compound, space group, system, functional, remark, result
4Hb-TaSe2, P63/mmc, "Au substituting for Ta (site 2 of 2), 1 in 12", HSE06+D3(BJ), -, substitutional energy 4.61 eV
La₃Pt₉ZnB₂, "P3̄m1, #164", "C substituting for B (C_B), 1 in 4", r²SCAN, -, "near-Fermi-level density of states (DOS, window half-width ≈ 0.4 eV) 0.241 states/eV per atom"
ZrAu₂, "I4/mmm, #139", "(110) surface plane, 7.5 Å film", LDA, doubtful: it includes the strain energy of another functional's geometry, γ_surf 1.71 J/m²
LiFeO3, R-3, "neutral Li-on-Fe antisite, 40-atom cell", GGA-PBEsol, "doubtful: the moment doesn't fit the electron count, so bands are partly filled on this k-mesh", net μ_spin per cell 2.476 μB; largest atomic spin magnetic moment 2.006 μB
Sr2Ca2Mg, I4/mmm, "(110) surface, 11.7 Å film", r2SCAN+SOC, -, "near-Fermi-level density of states (DOS, window half-width ≈ 0.2 eV) 1.032 states/eV per atom"
K₃WS₄, "I4̄3m, #217", "(001) surface plane, 15.2 Å film", r2SCAN+SOC, doubtful: it includes the strain energy of another functional's geometry, γ_surf 0.26 J/m²
HfZrInAl, "P4mm, #99", "Fe substituting for Al (Fe_Al), 1 in 8", PET-OMat-S (machine-learned potential), -, substitutional energy 0.84 eV
ordered Mg₀.₈₇₅Zn₀.₁₂₅, "P6̄m2, #187", "neutral Zn on the Mg site (Zn_Mg) (site 1 of 3), 48-atom cell, Zn-rich", GGA-PBEsol, -, E_form 0.07 eV
Rb₂LaOsO₆, "Fm3̄m, #225", -, optB88-vdW, doubtful: it includes the strain energy of another functional's geometry, formation energy per atom -2.23 eV atom⁻¹
Fe6Ge2P, P-62m, "(10-10) surface, 16.4 Å film", r²SCAN, -, magnetic moment 1.49 μB/atom
CsVI₃, "P6₃/mmc, #194", "neutral vanadium vacancy (Vac_V), 30-atom cell", PBEsol+DMFT, not the ground state, max. long-lived d moment (PM state) 3.029 μB; highest instantaneous on-site magnetic moment of the d electrons 3.136 μB
Ti₄AuIn₃, "P4/mmm, #123", "(110) surface plane, 8.3 Å film", HISS, doubtful: it includes the strain energy of another functional's geometry, γ_surf 1.53 J/m²
SbSe2, C2/m, -, revTPSS, -, effective mass of electrons 0.22 m_e
Lu₂CCl₂, "R3̄m, #166", "2D sheet, 1 layer", rev-vdW-DF2, -, effective mass of electrons 0.30 m_e
Rh₃NiGa₂, "P4/mmm, #123", "(110) surface plane, 8.4 Å film", HSE, doubtful, spin polarisation in the vicinity of the Fermi level 0.14 %
TmAu2, I4/mmm, -, r²SCAN, -, magnetic moment 0.53 μB/atom
SrAgO₂, "C2/m, #12", "Hg substituting for Ag (Hg_Ag) (10-fold site), 1 in 6", MACE-MPA-0 (machine-learned potential), -, substitutional energy -0.40 eV
InGaAl2N4, P-42c, "neutral Ga vacancy, 32-atom cell", PBEsol+SOC, -, net μ_spin per cell 0.999 μB; largest atomic spin magnetic moment 0.163 μB; maximum on-site orbital magnetic moment (absolute value) 0.000 μB
LaGa3, C2/m, "(001) surface, 6.9 Å film", HSEsol, -, theoretical energy band gap 0.00 eV
Zn₃Cd₅SeTe₇, "Pmm2, #25", -, GGA-PBEsol, -, directional harmonic mean hole mass ⟨1/mh*⟩⁻¹ 0.149 m_e; median of the optical transition energies 4.176 eV; mixing energy relative to Zn₈SeTe₇ and Cd₈SeTe₇ in the Pmm2 structure 9.118 meV/atom
Ca2Ga2Al5, P4/mmm, "Sn substituting for Ga, 1 in 8", r2SCAN+SOC, -, "near-Fermi-level density of states (DOS, window half-width ≈ 0.4 eV) 0.310 states/eV per atom"
In₃NSb₂, "I4̄m2, #119", "(100) surface plane, 6.3 Å film", r²SCAN, -, mean nearest-neighbour distance 2.494 angstrom; slab thickness between the outermost nuclei 5.306 angstrom; separation of the closest pair of atoms 2.141 angstrom
MgNb₂Ir₃, "P4/mmm, #123", "(101) surface plane, 11.3 Å film", r2SCAN+SOC, -, theoretical energy band gap 0.00 eV
TaWMo₄P₆, "P1, #1", "neutral Mo vacancy (V_Mo) (site 4 of 4), 36-atom cell", GGA-PBEsol, -, "near-Fermi-level density of states (DOS, window half-width ≈ 0.4 eV) 0.398 states/eV per atom"
Ti₃Nb₂Ge₃, "P6₃/mcm, #193", "neutral Nb on the Ge site (Nb_Ge), 32-atom cell, from the pure elements", r2SCAN+SOC, doubtful: it includes the strain energy of another functional's geometry, E_form 3.02 eV
Cu₂GeS₃, "Cmc2₁, #36", "Sn substituting for Ge (Sn_Ge), 1 in 6", r2SCAN+D3(BJ), doubtful: it includes the strain energy of another functional's geometry, substitutional energy 0.05 eV
IrO2, Pa-3, "Br substituting for O, 1 in 16", r²SCAN, -, unit-cell parameter a 4.981 angstrom; average of the 3 shortest interatomic distances from the doping site 2.232 angstrom; relative change in volume per atom 6.163 %
PuH₂, "Fm3̄m, #225", "La substituting for Pu (La_Pu), 1 in 8", MACE-MPA-0 (machine-learned potential), not the ground state, substitutional energy -0.43 eV
MnFeAl₂, -, "thin film exposing the (110) face, about 8 Å thick", vdW-DF-C09, -, "near-Fermi-level density of states (DOS, window half-width ≈ 0.2 eV) 0.704 states/eV per atom; spin polarisation in the vicinity of the Fermi level -41.09 %; largest atomic spin magnetic moment 2.885 μB"
TaCr2, Fd-3m, "Mg substituting for Ta, 1 in 8", r2SCAN+SOC, -, "near-Fermi-level density of states (DOS, window half-width ≈ 0.4 eV) 0.714 states/eV per atom"
LuScCu₂O₂Se₂, "P4mm, #99", -, DSH, -, theoretical energy band gap 2.58 eV
Ta₃Ru, "Pm3̄n, #223", "Zr substituting for Ta (Zr_Ta), 1 in 24", optB86b-vdW, doubtful: it includes the strain energy of another functional's geometry, substitutional energy 0.32 eV